Simulation summary

At the r²SCAN level, a bismuth-on-zirconium substitution in zircon (ZrSiO4) shows a number of unpaired electrons per defect of charge +1 of 0.0, a number of unpaired electrons per defect of charge 0 of 1, a number of unpaired electrons per defect of charge -1 of 0.0 and a Bi local moment for q = 0 (PAW sphere) of 0.22 μB.